Computed values

bare Si(001) slab with the (2×1) reconstruction, band of the As-H stretch of AsH2 bonded to Si (the higher in wavenumber of 2 such; one mode per cell) at the reacting site after the step AsH3(g) → AsH2* + H* (at neighbouring atoms of two dimers in one row (bare Si and bare Ge)), A_cell = 2.4 nm² / r2SCAN+rVV10 (remark: not checked against measurements; this method's intensities are noisy on Si and Ge, and weak ones by twofold or more; the product may have lower forms) / infrared intensity (per cell, field normal to the surface): 4.3 km/mol